Simulation summary

Ba2ZrNbO6 in P-6m2, gap: HSE06, wavelength: 589, thickness: 500 by an independent-particle absorption spectrum (r²SCAN, shifted to HSE06's gap) -> calculated offset of the absorption edge above Eg 0.58 eV, real refractive index (589 nm) 2.50, refractive-index anisotropy at 589 nm 0.214
Co4SiP3 in Pm, (10-1) surface plane by DFT-r2SCAN (remark: on the P side of (10−1), next to Co, at a higher saddle than the lowest, with the bond at 1.09 Å) -> r2SCAN transition-state energy for H2 dissociation -0.16 eV
M-neodymium tantalate by DFT-r2SCAN (remark: 4f levels left out) -> calculated E_gap 4.62 eV
CaBe8N6 in R-3 by DFT-r2SCAN -> crystal density 2.56 g cm⁻³, decomposition energy ΔEd (compound minus competing phases) 212 meV per atom, crystal binding energy relative to isolated atoms 5.11 eV per atom